First-principles data

Compound  System  Functional  Remark  Result
a free-standing (111) film of 5 cation layers cut from polar orthorhombic (Pca21) Hf0.5Zr0.5O2  polar axis c, Hf and Zr in alternate planes, with 1 HF taken up on each face per 45 Å² cell  r2SCAN+rVV10  not checked against measurements  average bond length d_avg of O coordinated to 4 metal atoms at the surface with positive polarization charge 2.17 angstrom; average Bader charge of 4-fold coordinated O on the positive polar surface -1.35 e; mean bond distance to the cations for 2-coordinate OH on the positively polarised face 2.19 angstrom; mean q_Bader of OH bound to 2 cations (P+ surface) -0.69 e
unsupported (001) nanosheet comprising 6 cationic layers of orthorhombic Pca21-HfO₂  c as polar axis, both surfaces Cl-substituted, each with 1 × (2 Cl for one O) per 26 Å², P+ and P− faces as cut  r2SCAN+rVV10  not checked against measurements; the film left that phase as it relaxed, and what it became depends on the search  average bond length d_avg of O coordinated to 4 metal atoms at the surface with positive polarization charge 2.19 angstrom; average Bader charge of 4-fold coordinated O on the positive polar surface -1.36 e